Computed values

[BEEF-vdW] BaSrCaFeO6 [F-43m]: density of states within about 0.4 eV of the Fermi energy = 0.435 states/eV per atom, spin polarization around the Fermi energy = -64.06 %, largest atomic spin magnetic moment = 2.273 μB
[PBEsol] CaRh2Ge2 [I4/mmm], Ca-site Zr, 1 of 5 replaced: ΔE_sub = 0.85 eV
[r2SCAN+SOC] Sc6As2Te3Se [C2/m], neutral Sc vacancy (next to 1 As, 2 Se and 3 Te), 36-atom cell: density of states within about 0.4 eV of the Fermi energy = 0.463 states/eV per atom
[HSE12s] ZrTaCoSi2 [I-4m2], (100) surface plane, 5.7 Å thick layer (remark: doubtful): electron work function = 4.06 eV
[TASK] Rb2ReI6 [Fm-3m] (remark: not the ground state; doubtful): harmonic average of the effective mass of holes over crystal directions = 1.032 m_e
[r²SCAN] GdHg [Pm-3m]: density of states within about 0.2 eV of the Fermi energy = 0.763 states/eV per atom, Fermi velocity averaged over the Fermi surface = 4.287 10⁵ m/s, spin polarization around the Fermi energy = 26.37 %, largest atomic spin magnetic moment = 7.443 μB
[GAM] PdZn8 [I4/mmm]: density of states within about 0.4 eV of the Fermi energy = 0.244 states/eV per atom
[PBEsol] Cu2GeSTe2 [Imm2], (100) surface plane, 8.3 Å thick layer: electron work function = 5.05 eV
[PBEsol] Pd2AuZn, (110)-cut slab, about 9 Å thick, with silver in place of the outermost gold: electron work function = 4.81 eV
[r²SCAN] pyrite-type palladium dinitride, N-site Br, 1 of 32 replaced: lattice parameter along the a axis = 5.107 Å, mean separation between the doped site and its nearest neighbour (NN) = 1.844 Å
[r2SCAN+D3(BJ)-ATM] Cs2VF4 [I4/mmm], (001) surface, 21.9 Å film (remark: not the ground state): ionization potential = 0.90 eV
[r²SCAN] FePdNi6 [P-6m2], Ni-site Mn (site 1 of 2), 1 of 18 replaced: density of states within about 0.4 eV of the Fermi energy = 0.927 states/eV per atom, spin polarization around the Fermi energy = -67.20 %, total magnetic moment per cell = 26.22 μB, largest atomic spin magnetic moment = 3.678 μB